Simulation summary

HSE12s predicts that the (100) surface of orthorhombic LaRhSn2 in Cmcm (t_film = 11.3 Å) (remark: doubtful: it includes the strain energy of another functional's geometry) has an E_surf of 1.2 J m⁻². DFT-HSE06 gives the (110) surface of tetragonal SrCa4Mg in P4/mmm (t_film = 8.5 Å) (remark: doubtful: it includes the strain energy of another functional's geometry) an E_surf of 0.5 J m⁻².